[DFT-PBEsol] wurtzite AlN with Mg on 12.5% of the cation sites and Zr on 12.5% of the cation sites, with the dopants confined to every second basal plane, stress-free, Al36Mg6Zr6N48 cell, single domain (remark: not checked against measurements): e33 = 1.88 C m⁻², e31 = -0.64 C m⁻², e15 = -0.39 C m⁻², effective e31 of a clamped film = -1.46 C m⁻²
[DFT-r2SCAN] polar Pca2₁ ZrO2 containing Pb on 9.38% of cation sites together with compensating O-site vacancies on 4.69% of O sites, stress-free, one quasi-random Zr29Pb3O61 cell, single domain, axis 1 the long one and 3 along the polarization as counted from fluorite (remark: not checked against measurements): e33 = -1.60 C m⁻², e31 = -1.90 C m⁻², e32 = -2.68 C m⁻², e15 = -0.36 C m⁻², e24 = 0.60 C m⁻²
[r²SCAN+rVV10] wurtzite AlN with Mg on 16.7% of the cation sites and Si on 16.7% of the cation sites, (0001) film at +2% biaxial strain, one quasi-random Al32Mg8Si8N48 cell, single domain (remark: not checked against measurements): e33 = 1.86 C m⁻², e31 = -0.47 C m⁻², e15 = -0.17 C m⁻², effective e31 of a clamped film = -1.12 C m⁻²
[DFT-r2SCAN] polar orthorhombic (Pca21) HfO2 with uncompensated vacancies on 1.56% of the O sites, (001) film at +2% biaxial strain, Hf32O63 cell, single domain, axis 1 the long one and 3 along the polarization as counted from fluorite (remark: not checked against measurements): e33 = -2.09 C m⁻², e31 = -3.19 C m⁻², e32 = -1.83 C m⁻², e15 = -0.62 C m⁻², e24 = 0.42 C m⁻²
[DFT-r2SCAN] wurtzite GaN with B on 16.7% of the cation sites, (0001) film at 0% biaxial strain, one quasi-random Ga40B8N48 cell, single domain (remark: not checked against measurements; functionals disagree widely): e33 = 0.03 C m⁻²
[DFT (LDA)] wurtzite AlN alloyed with Sr and Zr at 8.33% and 8.33% of the cation sites, respectively, stress-free, one quasi-random Al40Sr4Zr4N48 cell, single domain (remark: not checked against measurements): e33 = 1.67 C m⁻², e31 = -0.65 C m⁻², e15 = -0.44 C m⁻², effective e31 of a clamped film = -1.34 C m⁻²
[DFT-r2SCAN] Lu,Ta-codoped polar orthorhombic Hf0.5Zr0.5O2 (Pca2₁) with 3.12% Lu and 3.12% Ta on the cation sites, stress-free, one quasi-random Hf15Zr15LuTaO64 cell, single domain, axis 1 the long one and 3 along the polarization as counted from fluorite (remark: not checked against measurements): e33 = -1.39 C m⁻², e31 = -2.00 C m⁻², e32 = -1.66 C m⁻², e15 = -0.32 C m⁻², e24 = 0.68 C m⁻²
[DFT-r2SCAN] polar orthorhombic (Pca21) Hf0.5Zr0.5O2 with Gd on 12.5% of the cation sites and compensating vacancies on 3.12% of the O sites, (111) film at -2% biaxial strain, one quasi-random Hf14Zr14Gd4O62 cell, single domain, axis 1 the long one and 3 along the polarization as counted from fluorite (remark: not checked against measurements): e33 = -0.98 C m⁻², e31 = -0.55 C m⁻², e32 = -1.09 C m⁻², e15 = 0.10 C m⁻², e24 = 0.69 C m⁻²